Computed values

| formula | system | functional | remark | adsorption energy before reaction, E(adsorbed) − E(separated) [eV] | reaction energy ΔE, separated reactants → separated products [eV] | pre-desorption reaction energy, from separated reactants to adsorbed products [eV] | desorption energy of the volatile product [eV] |
|---|---|---|---|---|---|---|---|
| α-quartz SiO<sub>2</sub>(10-10), vicinal silanol coverage 7.6 nm⁻² | reaction O-H* + WF6 → O-WF5* + HF (first ligand exchange), 1.31 nm² supercell | ωB97M-V//r2SCAN+rVV10 | not checked against measurements | -0.36 | 0.12 | 0.14 | -0.03 |